First-principles data

Heusler Co2TiAl by r2SCAN+DMFT at 600 K with a fixed double counting, paramagnetic, with an assumed rate for phonons (remark: with mostly assumed scattering) → resistivity at 600 K by DMFT 82 μΩ cm